When In4AlP3SbAs (space group Pm) is calculated with PBE0 (remark: doubtful: it includes the strain energy of another functional's geometry), the energy of mixing from In4AlP3As2 and In4AlP3Sb2 in the R3m structure is 3.819 meV/atom.